First-principles data

r²SCAN+rVV10 gives Zr2NiGeSi (space group #12) a N(E) within ~0.2 eV of EF of 0.554 states/eV per atom.
v2-sregTM predicts that Zr3STe5 (space group #156) has a N(E) within ~0.2 eV of EF of 0.262 states/eV per atom.
DFT-PBEsol gives Au3AgSn3 (space group #8) (-1% biaxial strain in the (100) plane) a N(E) within ~0.2 eV of EF of 0.361 states/eV per atom, an elastic strain energy of 1.245 meV per atom and a mean in-plane stress σ∥ (positive = tensile) of -0.895 GPa.
HSE06+D3(BJ) predicts that ZrTaSe2Te2 (space group #164) (at 1.5 GPa) has a N(E) within ~0.2 eV of EF of 0.371 states/eV per atom.
DFT-PBEsol gives Co3Cu (space group P-6m2) (+1.6% biaxial strain in the (0001) plane, other dimensions held) a N(E) within ~0.2 eV of EF of 1.012 states/eV per atom, an average Fermi velocity of 2.701 10⁵ m/s, a spin polarization P close to the Fermi level of -65.89 %, a maximum spin magnetic moment on a single atom of 1.589 Bohr magnetons, an elastic strain energy of 8.579 meV per atom and a mean in-plane stress σ∥ (positive = tensile) of 7.892 GPa.
rMS-RPBEl gives Sr4Pt3P (space group #25) a N(E) within ~0.2 eV of EF of 0.298 states/eV per atom.
LAK gives Fe2NiSn (space group #123) a N(E) within ~0.2 eV of EF of 0.584 states/eV per atom, an average Fermi velocity of 4.527 10⁵ m/s, a spin polarization P close to the Fermi level of -44.99 % and a maximum spin magnetic moment on a single atom of 2.952 Bohr magnetons.
rMS-RPBEl predicts that Ta5Nb2 (space group I4/mmm) has a N(E) within ~0.2 eV of EF of 1.371 states/eV per atom.
DFT-HSE06 gives HfSb (space group #198) a N(E) within ~0.2 eV of EF of 0.304 states/eV per atom, a Voigt–Reuss–Hill shear modulus of 65.44 GPa, a Hill-averaged Young's modulus of 166.2 GPa, an elastic stiffness coefficient c11 of 237.9 GPa, an elastic stiffness coefficient c12 of 61.32 GPa and an elastic stiffness coefficient c44 of 53.48 GPa.
HSE12s+SOC gives Hf3Zr3PtPd (space group #146) a N(E) within ~0.2 eV of EF of 0.832 states/eV per atom.
PBEsol+SOC gives TiPtTe4 (space group P2/m) a N(E) within ~0.2 eV of EF of 0.667 states/eV per atom.
SG4 gives Cr5Ga2C3 (space group #166) a N(E) within ~0.2 eV of EF of 0.992 states/eV per atom.
HSE12s predicts that IrNi4 (space group I4/mmm) has a N(E) within ~0.2 eV of EF of 0.454 states/eV per atom, a spin polarization P close to the Fermi level of -30.33 % and a maximum spin magnetic moment on a single atom of 1.279 Bohr magnetons.
DFT-HSE06 gives Ru3Ni7 (space group #12) (on the lattice of Fe3Ni7) (remark: doubtful: a control may not isolate what it is meant to, or may not be quite as described) a N(E) within ~0.2 eV of EF of 0.831 states/eV per atom.
DFT (LDA) gives Sn3Zn2Te5 (space group #166) (at 2 GPa) a N(E) within ~0.2 eV of EF of 0.169 states/eV per atom.
HSEsol predicts that HgSe2 (space group #225) has a N(E) within ~0.2 eV of EF of 0.665 states/eV per atom and an average Fermi velocity of 7.841 10⁵ m/s.
PBEsol+SOC predicts that VMo2S4 (space group #12) has a N(E) within ~0.2 eV of EF of 0.509 states/eV per atom, a maximum spin magnetic moment on a single atom of 1.817 Bohr magnetons and a maximum magnitude of the site-projected orbital moment of 0.005 Bohr magnetons.
DFT (LDA) predicts that WAl8 (space group #139) (+2% biaxial strain in the (001) plane) has a N(E) within ~0.2 eV of EF of 0.467 states/eV per atom, an elastic strain energy of 5.978 meV per atom and a mean in-plane stress σ∥ (positive = tensile) of 2.806 GPa.
mBEEF predicts that Sn3S4Te2 (space group #164) (on the lattice of Ti3S4Te2) has a N(E) within ~0.2 eV of EF of 0.391 states/eV per atom.
DFT (LDA) gives Hf2Ge (space group #140) (+1.6% biaxial strain in the (110) plane) (remark: doubtful) a N(E) within ~0.2 eV of EF of 0.415 states/eV per atom.
DFT-r2SCAN gives CrVZrN3 (space group P3m1) (+1.5% biaxial strain in the (0001) plane) a N(E) within ~0.2 eV of EF of 0.450 states/eV per atom, a spin polarization P close to the Fermi level of 53.11 % and a maximum spin magnetic moment on a single atom of 2.581 Bohr magnetons.
MS-B86bl predicts that Sc3RuRh2Ga3 (space group #189) (remark: doubtful) has a N(E) within ~0.2 eV of EF of 0.710 states/eV per atom.
DFT-PBEsol predicts that CdHg2Te3 (space group #164) (remark: doubtful) has a N(E) within ~0.2 eV of EF of 0.498 states/eV per atom.
vdW-DF3-opt2 gives HfWTi2Si4 (space group #25) (at 12 GPa) a N(E) within ~0.2 eV of EF of 0.443 states/eV per atom.